Computed values

crystal & space group & system & functional & computed E$_{g}$ [eV] & experimental value \\
\hline
ε-FeSi & P213 & - & MN12-SX & 1.93 & band gap = 0.04 eV (approximate value, correlation-induced gap) \\
TiRu3 & P63/mmc & - & DFT (PBEsol) & 0.00 & - \\
Ag2 Al2 S1 Se1 Te2 & C2 & - & DD-r2SCANH & 2.47 & - \\
Ba2 Ga2 Nb1 O10 Ta1 & P-1 & - & DFT-LDA & 3.11 & - \\
In2Si2O7 & C2/m & -1.6% uniaxial strain along [010] & hybrid DFT (HSE06) & 4.75 & - \\
chalcopyrite ZnSiN$_{2}$ & - & ε$_{biax}$ = -0.5% in the (001) plane & DD-r2SCANH & 5.27 & - \\
Hg4 Mg1 Se2 Te3 & R3m & - & HISS & 0.19 & - \\
γ-MoC & - & ε$_{biax}$ = +2% in the (10-10) plane & PBEsol+DMFT & 0.00 & unstrained MoC (NaCl type, Fm-3m): band gap = 0 eV (a metal, no gap) \\
inverse perovskite Sc$_{3}$InN & - & -3% uniaxial deformation along [111], cell otherwise fixed & DFT-LDA & 0.00 & - \\
Al1 Li2 Se4 Tl1 & I-4 & ε$_{biax}$ = -1% in the (001) plane & MS2 & 1.98 & - \\
Ce1 O4 Sn1 & P4/nmm & 2:2 superlattice & hybrid DFT (HSE06) & 2.28 & - \\
Hg6 S2 Se3 Te1 & P3m1 & - & hybrid DFT (HSE06) & 0.00 & - \\
Cd2 In1 O8 Sc3 & R-3m & ε$_{biax}$ = -1.2% in the (0001) plane & DFT (r2SCAN) & 3.04 & - \\
F1 H1 O1 Zn1 & Cm & - & DFT (r2SCAN) & 3.64 & F1 H1 O1 Zn1 (Pna21): optical gap = 3.25 eV (298 K, indirect transition assumed in Tauc analysis, UV-Vis Tauc plot) \\
In5AlP3As3 & P3m1 & - & DFT (PBEsol) & 0.31 & - \\
Bi1 S1 Te1 Tl1 & R3m & - & DD-RSH-CAM & 0.87 & - \\
Ba3 S2 Te1 & P-3m1 & - & r2SCANh & 2.30 & - \\
MgZnS2 & R3m & - & HSE12 & 4.00 & - \\
Ba2 Bi1 K1 O5 & Immm & - & MN12-SX & 3.03 & - \\
In2 O8 Sn1 Te1 & Cmmm & at a pressure of 4 GPa & hybrid DFT (HSE06) & 2.75 & - \\
Ga1 Ge2 In1 Sr2 Zn4 & Amm2 & - & hybrid DFT (HSE06) & 0.00 & - \\
Ag1 O2 Pd1 & Pmmm & ε$_{biax}$ = +1% in the (001) plane & PBEsol+DMFT & 0.00 & - \\
Hf1 Se2 Te2 Ti1 & P-3m1 & [11-20] axis strained uniaxially by +1% & BEEF-vdW & 0.00 & - \\
Na2 O4 P1 Tl1 & I-42m & - & GW (G0W0@r2SCAN) & 5.51 & - \\